α-cristobalite SiO2(101) surface with 4.9 F atoms per nm², intact adsorbed AlMe2Cl, 0.61 nm⁻² coverage by r2SCAN on r2SCAN+rVV10 geometries → vacuum level (VL) shift due to the adsorbate, referenced to the adsorbate-free surface 0.08 eV